Within r2SCAN, SrZn$_3$ [Pnma, No. 62] is found to have a unscreened plasma energy of free electrons of 3.66 eV, a least unscreened plasma energy over polarisations of 3.35 eV, a lowest plasmon of 10.68 eV, a plasmonic quality −ε1/ε2 at 633 nm of 0.87, a sunlight absorbed by an opaque piece of 30 % and a daylight through a 10 nm film of 31 %. Within r2SCAN, TaMo [Cmmm, No. 65] is found to have a unscreened plasma energy of free electrons of 7.89 eV, a least unscreened plasma energy over polarisations of 7.59 eV, a lowest plasmon of 10.75 eV, a plasmonic quality −ε1/ε2 at 633 nm of 0.11, a sunlight absorbed by an opaque piece of 33 % and a daylight through a 10 nm film of 16 %. YIrGe [P-62m] was studied in r2SCAN, where its unscreened plasma energy of free electrons equals 4.26 eV, its least unscreened plasma energy over polarisations equals 1.54 eV, its lowest plasmon equals 15.90 eV, its sunlight absorbed by an opaque piece equals 46 %, its daylight through a 10 nm film equals 38 % and its width of hyperbolic range equals 0.75 eV. Within r2SCAN, CoNi$_5$ [Cmmm, No. 65] is found to have a unscreened plasma energy of free electrons of 6.83 eV, a least unscreened plasma energy over polarisations of 6.57 eV, a lowest plasmon of 11.73 eV, a plasmonic quality −ε1/ε2 at 633 nm of 0.50, a sunlight absorbed by an opaque piece of 27 % and a daylight through a 10 nm film of 17 %.